Simulation summary

At the DD-PBE0 on HSE06 geometries level, C on Al's site next to a vacancy of Al in alpha-Al2O3 in R-3c (charge +3, spin 5/2, about C1 symmetry, nucleus: O with 3 Al at 1.86 to 1.94 Å, 8.9 Å from the atom with the most spin, mean of 2 alike) shows an isotropic ¹⁷O hyperfine coupling a of -10.8 MHz, an axial ¹⁷O hyperfine coupling b (A∥ = a + 2b) of -25.1 MHz, a quadrupole coupling eQVzz/h of ¹⁷O of -13.8 MHz and a net spin on the atom (in its Voronoi cell) of 0.813 electrons.
According to RPBE//rev-vdW-DF2, the reaction MoH2Cp2* → MoHCp2* + H* on Si-terminated tetragonal MoSi2(112) precovered with 4.8 I per nm² (slab area 1.65 × 10⁻¹⁴ cm² per cell) (remark: the surface itself rearranges; the layer rearranges into a higher form than its reference, and a lower one may exist; any barrier to entering the layer is left out) has an energy of the transition state relative to the gas-phase reactant of 2.64 eV.
According to r2SCAN ΔSCF on r2SCAN+rVV10 geometries, an Al atom (bonded to 3 C, and to F of the surface) of intact adsorbed AlEt3 on β-Si3N4(0001):F,NH (6.0 and 6.0 nm⁻²) (adsorbed at an areal density of 0.67/nm²) (remark: its lab check passed, but had no case like this; its calibration, in a metal, may not carry over; at best metastable, as a reacted form is lower) has a core-level Al 2p3/2 binding energy (from the vacuum level of the adsorbate-free surface, calibrated to one measured line) of 77.67 eV.
According to r2SCAN+rVV10//rev-vdW-DF2, the reaction Ni(iPr-amd)2* → Ni(iPr-amd)* + iPr-amd* on Al/Ni-terminated NiAl(110) precovered with 8.5 H per nm² (1.64 nm² cell, iPr-amd: N,N'-diisopropylacetamidinate) (remark: the same calculation in rev-vdW-DF2 missed its lab check on clean surfaces' barriers; the barrier may be far too high, as the path may not begin at the reactant's lowest pose; the surface itself rearranges; any barrier to entering the layer is left out; DFT didn't follow the whole path) has an energy of the transition state relative to the gas-phase reactant of -1.12 eV.
According to r2SCAN+rVV10, the band of the O-H stretch of hydrogen-bonded OH bonded to Si (one mode per cell) at the reacting site after the step O-SiMe3* + AlMe2(OiPr) → O-AlMe(OiPr)* + SiMe4 (earlier: SiMe3(NMe2) binds at O-H and loses NMe2 as HNMe2) on OH-terminated α-cristobalite SiO2(101) with 4.9 single Si-OH groups per nm² (computational cell 1.6 nm² in area) (remark: not checked against measurements; the product may have lower forms) has an infrared intensity (per cell, field normal to the surface) of 430 km/mol.
At the r2SCAN on HSE06 geometries level, Li on Zr's site in monoclinic ZrO2 in P21/c (charge -2, spin 1/2, about C1 symmetry, nucleus: Zr with 7 O at 2.05 to 2.25 Å, 2.23 Å from the atom with the most spin) (remark: this charge is never the stable one; the isotropic part is numerically unsure by about 3 MHz; the isotropic part lacks core polarization; in a test radical the isotropic part was over 25% off the all-electron value) shows an isotropic ⁹¹Zr hyperfine coupling a of 10.8 MHz.
According to HSE06, cation-codoped polar orthorhombic HfO2 containing Ba (3.12% of cation sites) and Ta (6.25% of cation sites) (at zero stress, single quasirandom Hf29Ta2BaO64 supercell without domain walls, tensor axes: 1 long axis, 3 along P (P = 0 in fluorite)) (remark: not checked against measurements) has a piezoelectric constant d33 of -1.8 pm/V, a piezoelectric constant d31 of -5.7 pm/V, a piezoelectric constant d32 of -1.2 pm/V, a piezoelectric constant d15 of -3.5 pm/V, a piezoelectric constant d24 of 6.8 pm/V and a piezoelectric constant d33,f of a clamped film (along c) of -3.66 pm/V.
According to r2SCAN+rVV10, a gain peak (mostly the O-H stretch of hydrogen-bonded OH bonded to two Hf; the lower in wavenumber of 2 such) in the infrared difference spectrum (after less before, reacting groups only, field normal to the surface, 20 cm-1 line width) of the step O-H* + MoO2Cl2 → O-MoO2Cl* + HCl on hydroxylated (001)-oriented monoclinic HfO2 surface with 7.6 × 10¹⁴ bridging OH/cm² (computational cell 1.1 nm² in area) (remark: not checked against measurements; the product may have lower forms) has an infrared intensity gained (per cell, as that of one line of the same height) of 2.7 km/mol.
At the r2SCAN+rVV10 level, a single Ta adatom at a B step (with a triangular microfacet) of Ru(0001) (remark: this method missed its lab check on barriers; the program warned about an electronic state; the slab's magnetism may be an artefact) shows a hopping barrier on the upper terrace of 0.529 eV, a barrier for descending the step by a hop, from its upper edge of 0.492 eV and a barrier for descending the step by exchange, from its upper edge of 0.477 eV.
At the r2SCAN+rVV10 level, the reaction NH2* + H2S → SH* + NH3 (surface group's replacement) on amorphous Si2N2O with 1.7 NH2, 3.4 OH and 3.4 NH per nm² (1.18 nm² cell) (remark: not checked against measurements; a higher saddle may lie on the way; its edge-sharing tetrahedra may be unusually reactive; one patch of a glass that a learned potential made; the by-product is still bonded) shows a reverse barrier (from the adsorbed products) of 0.18 eV.
At the HSE06-D3(BJ)//r2SCAN+rVV10 level, the reaction Si2Cl6(g) → Si2Cl5* + Cl* (dissociative adsorption; Si2Cl5 goes to the Si rest atom and Cl to the Si adatom) at an adatom and the nearest rest atom (bare Si and bare Si) on clean Si(111)-2×2 with adatoms (1.54 nm² cell) (remark: not checked against measurements) shows an adsorption energy before reaction (negative if bound) of -0.72 eV and a reaction energy (from the separated reactants to the product) of -2.91 eV.
According to ωB97X-D3(BJ), the gas-phase oxidative addition of CH4 to CuI to form CuH(CH3)I (remark: a species has a lower, rearranged form; a species is a high-lying triplet, not what would really form) has a reaction entropy at 298 K and 1 bar of -79.6 J/(mol K) and a zero-point contribution to the reaction enthalpy of -16.8 kJ/mol.
According to LDA, layered hexagonal phase of GaN containing zinc at 16.7% and titanium at 16.7% of the cation sites, constrained to stay flat (film constrained in plane to the (0001) net of the wurtzite phase, equibiaxial strain -2%, alloy modeled by one Ga32Zn8Ti8N48 SQS) (remark: not checked against measurements) has a lattice constant a of 3.117 Å and a lattice constant c of 5.157 Å.
According to ωB97M-V//ωB97X-D3(BJ), the gas-phase ligand exchange Rh(hfac)(CO)2 + SiH2Cl2 → RhH(CO)2 + SiHCl2OC(CF3)(CHC(CF3)(O)) (hfac: hexafluoroacetylacetonate) has a Eckart tunneling factor at the highest transition state (100 °C) of 1, a Eckart tunneling factor at the highest transition state (200 °C) of 1, a Eckart tunneling factor at the highest transition state (300 °C) of 1 and a Eckart tunneling factor at the highest transition state (400 °C) of 1.
According to ωB97X-D3(BJ), gaseous Ga(CH3N(CH3)NH)(CH3)2 has a dipole moment of 0.69 D.
At the harmonic transition-state theory on optB88-vdW//rev-vdW-DF2 level, the reaction Ir(EtCp)(chd)* + H* → Ir(chd)* + EtCpH* on Ir(211) (EtCpH: 1-ethylcyclopentadiene, chd: 1,3-cyclohexadiene) (remark: the same calculation in rev-vdW-DF2 missed its lab check on barriers; an adsorbate's ring lies on the surface, and has nearly left its metal; close to its periodic image, so may depend on the cell's size; a lower path, on which other bonds change too, may exist; a much lower path may exist; only an estimate, as no saddle converged) shows a log10 of the forward rate constant in s⁻¹ (200 °C, per site at unit coverages) of -9.3, a log10 of the forward rate constant in s⁻¹ (300 °C, per site at unit coverages) of -5.3 and a log10 of the forward rate constant in s⁻¹ (400 °C, per site at unit coverages) of -2.4.
According to LAK on r2SCAN geometries, an O atom (bonded to 4 In and 1 Zn at 2.17 to 2.51 Å) in In-Ga-Zn oxide (amorphous, 5:1:3 metal atomic ratio) (defect-free quenched configuration #5) (remark: such values missed their lab check; a learned potential made the glass; the sign means little, as η is near 1) has a quadrupole coupling C_Q of ¹⁷O of 1.58 MHz.
At the BEEF-vdW on rev-vdW-DF2 geometries level, an ordered monolayer of the thiol C12H23F3S (R-SH → RS* + H*, R = 12,12,12-trifluorododecyl, H* on a surface anion) on clean (10-10) facet of GaN (surface density 2.43 molecules per nm², 2 in each cell) (remark: this kind of calculation missed its lab check; such changes were mostly too negative) shows a change in work function on coating (the step in the vacuum level, with no band bending) of -0.50 eV.
According to r2SCAN, the phosphorus–aluminum complex (P_C–Al_Si) in 4H-SiC in No. 186 (most favourable atomic arrangement for each defect charge) (remark: not checked against measurements) has a relaxation volume (charge 0) of 14.8 Å³, a slope of the formation energy with tensile biaxial strain in the (001) plane (charge 0) of -415 meV/% and a slope of the formation energy with tensile strain under uniaxial stress along [100] (charge 0) of -166 meV/%.
At the DD-PBE0 on r2SCAN geometries level, an extra Ni atom in fluorosilicate glass (SiOF) with 7% F (mean over cells' lowest sites) (remark: not checked against measurements; the glass is a bond-switching model) shows a transition level above valence band (+2/+1) of 4.72 eV and a transition level above valence band (+1/-1) of 7.53 eV.
According to rev-vdW-DF2//r2SCAN+rVV10, the ligand transfer F* + Zn(C2H5)2 → C2H5* + ZnF(C2H5), which hands C2H5 to a top Al atom (originally bonded to 4 F and 2 O) on amorphous AlOF (1.39 nm² cell) (remark: not checked against measurements; one site of one small amorphous model; the ligand ends on another atom; the starting site has a lower form) has a reaction energy (from the separated reactants to the separated products) of 1.10 eV and a desorption energy of the gaseous product of 0.81 eV.
At the LAK on r2SCAN geometries level, an O atom (bonded to 2 In and 1 Zn; 2.08 Å from the defect) at interstitial H (charge +1; as a hydroxyl; nearest metals In at 2.6 Å, In at 2.7 Å, In at 2.8 Å, In at 2.9 Å and Ga at 3.1 Å) in In-Ga-Zn oxide (amorphous, 4:2:3 metal atomic ratio) (remark: such values missed their lab check; a learned potential made the glass) shows a quadrupole coupling C_Q of ¹⁷O of 4.12 MHz.
According to harmonic transition-state theory on optB88-vdW//rev-vdW-DF2, the reaction MoCp(CO)2(NO)* → Mo(CO)2(NO)* + (Cp)* on Mo(321) precovered with 10.8 NH per nm² (slab area 1.67 × 10⁻¹⁴ cm² per cell) (remark: the same calculation in rev-vdW-DF2 missed its lab check on clean surfaces' barriers; the barrier may be far too high, as the path may not begin at the reactant's lowest pose; only an estimate, as no saddle converged; may be too fast, as any rise to the separated fragments isn't counted) has a log10 of the reaction probability per collision from the gas (300 °C, if the layer doesn't block it) of -10.2.
According to r2SCAN, an O vacancy near the interface of GeO2 on Ge(001) (model 2) (1.5 Å into the Ge from interface 1, total charge +1, reaction: Ge-H-Ge → Ge-Ge + H on a nearby anion) (remark: one path at one site in one model; the products have a lower arrangement; not checked against measurements) has a reverse barrier of 1.41 eV and a reaction energy (final less initial state) of -0.58 eV.
At the PBEsol on r2SCAN geometries level, Sc solute in Ta in No. 229 (remark: the same calculation in r2SCAN missed its lab check on differences between solutes) shows an equilibrium activation energy of diffusion by vacancies, from its most stable site of 3.54 eV.
At the transition-state theory with Eckart tunneling on PW6B95-D3(BJ)//ωB97X-D3(BJ) level, the gas-phase ligand exchange Mo((CH3)3CN)2(N(CH3)2)2 + SiH(CH3)3 → MoH((CH3)3CN)2(N(CH3)2) + Si(CH3)3(N(CH3)2) (remark: not checked against measurements) shows a log10 of the rate constant in cm³ molecule⁻¹ s⁻¹ (100 °C, high-pressure limit) of -26.0, a log10 of the rate constant in cm³ molecule⁻¹ s⁻¹ (200 °C, high-pressure limit) of -24.2, a log10 of the rate constant in cm³ molecule⁻¹ s⁻¹ (300 °C, high-pressure limit) of -23.0 and a log10 of the rate constant in cm³ molecule⁻¹ s⁻¹ (400 °C, high-pressure limit) of -22.1.
According to rev-vdW-DF2 on r2SCAN+rVV10 geometries, the reaction Ge-Ge + CH3OH → Ge-OCH3 + H-Ge of one molecule with one Ge-Ge bond in vitreous GeSe (typical homopolar bond of 2.6 Å, target Ge with 3 Se and 1 Ge neighbours, departing Ge with 2 Se and 1 Ge making 94° and 103° with the bond) (remark: not checked against measurements; a learned potential made the glass) has an energy of the molecule beside the bond before it reacts (relative to the free gas and the empty glass) of 0.25 eV.
According to r2SCAN, B migration along the coincidence-lattice interface of Cu(111) with Si-terminated 3C-SiC(111) (13:9 surface unit cells, twist angle 13.9°, in-plane strain in SiC of -1.4% and -1.4%) (remark: this method missed its lab check; an idealized interface) has a migration barrier of the interstitial B (along [-101]) of 1.40 eV and a migration barrier of the interstitial B (along [1-21]) of 1.40 eV.
At the RPBE on r2SCAN geometries level, Be on W's site in amorphous WSi2 (mean over sites) (remark: not checked against measurements; a learned potential made the glass) shows a substitution energy (against bulk Be and bulk W) of 1.07 eV.
According to rev-vdW-DF2 with spin-orbit coupling, AbbA/CaaC/BccB/CbbC-stacked 4-layer GaS (stacking listed bottom to top, anions in uppercase) (remark: not checked against measurements) has a share of the conduction band minimum on layer 1 from the bottom of 17 %, a share of the conduction band minimum on layer 2 from the bottom of 30 %, a share of the conduction band minimum on layer 3 from the bottom of 32 % and a share of the conduction band minimum on layer 4 from the bottom of 21 %.
According to r2SCAN, an antimony dopant on a zinc site in sphalerite ZnTe (net magnetization 1 μB (q = 0), 0 μB (q = -1)) (remark: one vibration describes it poorly; such values missed their lab check) has a Huang Rhys factor (charge 0, from the geometry of charge -1) of 47, an effective phonon energy (charge 0, along the 0/-1 configuration coordinate) of 14 meV, a Huang Rhys factor (charge -1, from the geometry of charge 0) of 37, an effective phonon energy (charge -1, along the 0/-1 configuration coordinate) of 13 meV and an emission width at 0 K (hole capture at charge -1) of 0.10 eV.
According to r2SCAN, N1 V1 in No. 225 (sheared along [11-2] on (111), cell otherwise free to relax) (remark: in r2SCAN the structure is unstable, or nearly so, even before it's strained) has a distance between the V-N neighbours that the load stretches most (at 0% shear strain) of 2.050 Å, a distance between the V-N neighbours that the load stretches most (at 1.4% shear strain) of 2.055 Å, a distance between the V-N neighbours that the load stretches most (at 3.5% shear strain) of 2.064 Å, a distance between the V-N neighbours that the load stretches most (at 7% shear strain) of 2.080 Å, a distance between the V-N neighbours that the load stretches most (at 10.5% shear strain) of 2.096 Å and a distance between the V-N neighbours that the load stretches most (at 14% shear strain) of 2.112 Å.